Simulation summary

At the r²SCAN level, tetragonal Dy3Y2Pd2Pb intermetallic (I-42m, no. 121) (species: H2) shows a negative of the reaction energy for H2 uptake of 2.38 eV per molecule and a gravimetric H2 uptake in the first step of 0.06 %. At the r²SCAN level, orthorhombic LuY2Pt intermetallic (Pnma, no. 62) (species: H2 O2) shows a negative of the reaction energy for H2 uptake of 2.40 eV per molecule, a gravimetric H2 uptake in the first step of 0.37 %, a negative of the reaction energy for O2 uptake of 12.90 eV per molecule and a gravimetric O2 uptake in the first step of 4.4 %. At the r²SCAN level, Y3Ni2PdTl3 (P-62m) (species: H2) shows a negative of the reaction energy for H2 uptake of 1.55 eV per molecule and a gravimetric H2 uptake in the first step of 0.05 %. At the r²SCAN level, Pr2ScPt2 (R-3) (species: H2 O2) shows a negative of the reaction energy for H2 uptake of 2.01 eV per molecule, a gravimetric H2 uptake in the first step of 0.19 %, a negative of the reaction energy for O2 uptake of 12.37 eV per molecule and a gravimetric O2 uptake in the first step of 0.6 %.